amorphous mixed oxide of indium, gallium and zinc in the atomic proportions 5:1:3, In atom (bonded to 5 O; to 6 O without the defect; 2.62 Å from the defect) at interstitial H (charge -1; as a hydroxyl; nearest metals Zn at 2.4 Å, In at 2.5 Å, In at 2.6 Å, In at 2.9 Å and In at 3.1 Å) by r²SCAN (remark: not checked against measurements; a learned potential made the glass; it may ionize in a larger cell; metals trap two of the electrons, and in HSE06 such forms are almost never as stable as charge +1; includes a lasting rearrangement of the glass; without the cell's charged background, about 0.2 eV higher per unit of positive charge; with the core hole its sign may differ) => initial-state In 1s core-level shift (CLS) from the mean In binding energy in the defect-free film -0.09 eV, ΔE_B(In 1s, initial state) with respect to the same site in the defect-free cell -0.01 eV